First-principles data

C2Cl4N3P [Cmcm], under biaxial strain of -0.5% in the (001) plane; r2SCAN+D3(BJ); harmonic average of the effective mass of holes over crystal directions: 1.743 mₑ; strain energy E_s: 0.101 meV atom⁻¹; mean in-plane stress (negative in compression): -0.193 GPa
ILiNiO6 [P312]; DFT (PBEsol) (remark: doubtful); harmonic average of the effective mass of holes over crystal directions: 2.889 mₑ